When Ba2Sn3O8 (C2/m) is calculated with hybrid DFT (HSE06), the calculated minimum direct band gap is 4.44 eV, the calculated Eg (with SOC) is 3.91 eV, the calculated density is 6.01 g/cm³ and the energy relative to the most stable decomposition products is 15 meV atom⁻¹.